DFT results

formula	space group	system	method	remark	result
Hf2PtNiSi2	R3m, no. 160	Au substituting for Pt, 1-in-4 replacement	HSE06	-	substitutional energy 2.6 eV
rock salt NpSb	-	(001) slab, film thickness 12.2 Å	r2SCAN	-	DOS within ~0.2 eV of E_F 1.227 states/eV per atom; electron spin polarization in an energy window around E_F 98.02 %; largest local magnetic moment (spin contribution) 3.821 μ_B
ScNbO4	C2/c, no. 15	(010) slab, film thickness 5.2 Å	GAM	doubtful: the cells may differ in a second way, such as a distortion that only some of them made, so their differences needn't come from the stated change	ionization potential (IP) 6.4 eV
Cd2Hg3Se3Te2	Cm, no. 8	Cl substituting for Se (site 3 of 3), 1-in-9 replacement	r2SCAN	doubtful	substitutional energy -0.4 eV
Hf3Te2	I4/mmm, no. 139	B substituting for Te, 25% B doping	r2SCAN+rVV10	-	unit cell dimension a 3.578 angstrom; unit-cell parameter c 18.21 angstrom; mean distance between the dopant and its 5 nearest neighbours 2.476 angstrom; ΔV_atom/V_atom -5.857 %
Hf2S3Te	-	As substituting for Te in a sheet, 1-in-6 replacement	r2SCAN	-	work function 5.6 eV
CsRbH2Br2Cl2	C2, no. 5	-	vdW-DF-cx	-	incompressibility 13 GPa
KTlO2	R-3m, no. 166	(11-20) slab, film thickness 5.2 Å	LAK	-	electron affinity χ 2.9 eV
LaCoPdP2	P4/nmm	(110) surface, 4.1 Å film	LDA	-	work function 3.6 eV
TiNb7	I4/mmm, no. 139	Zr substituting for Nb (site 1 of 3), 1-in-28 replacement	r2SCAN	-	substitutional energy 0.4 eV
diamond cubic Si	-	substitutional F dopant, 1-in-32 replacement	r2SCAN	-	net magnetic moment of the simulation cell (spin only) 1 μ_B; largest local magnetic moment (spin contribution) 0.239 μ_B
In2AlP2As	Cm, no. 8	neutral missing Al atom (next to 1 As and 3 P), 36-atom supercell	HSE12s	-	calculated largest E_g near the Fermi energy 0.477 eV; net magnetic moment of the simulation cell (spin only) 1 μ_B; largest local magnetic moment (spin contribution) 0.200 μ_B
RhPt5Pd4	P4/mmm	(110) surface, 7.8 Å film	mBEEF	-	DOS within ~0.2 eV of E_F 1.620 states/eV per atom
Zr6NbRh5	C2/m	Ti substituting for Zr (next to 2 Nb and 6 Rh), 1 in 12	r2SCAN	-	DOS within ~0.4 eV of E_F 0.720 states/eV per atom
ZnSiO3	Pnma, no. 62	-	HSE06	-	calculated VBM–CBM gap 5.8 eV
Y2Pd2In	-	(100)-oriented film, ca. 8 Å thick, outermost palladium exchanged for platinum	PBEsol	-	DOS within ~0.2 eV of E_F 0.689 states/eV per atom